Calculated properties

Formula & Symmetry & System & Functional & Remark & Result \\
\hline
Be2 O10 P3 Rb1 & C2/c & native Be interstitial & r2SCAN with HSE06 band edges & - & (0/2+) transition level above the valence band 3.75 eV; (0/2+) transition level below the conduction band 3.85 eV \\
B1 Ge1 Li1 O4 & I-4 & O-site vacancy & DD-RSH-CAM & further charges may be stable & (1+/2+) double donor level above the valence band 4.56 eV; (1+/2+) double donor level below the conduction band 4.71 eV; (0/1+) donor level above the valence band 4.73 eV; (0/1+) donor level below the conduction band 4.54 eV \\
hexagonal La2O3 & P-3m1 & Al on La's site next to N on O's site & r²SCAN & Al_La–N_O(+5) may not be converged & (4+/5+) transition level above the valence band 0.48 eV \\
Al2 C1 S1 & I-42d & N substituting for C & r2SCAN with HSE06 band edges & - & (0/1+) donor level above the valence band 2.48 eV; (0/1+) donor level below the conduction band 0.05 eV \\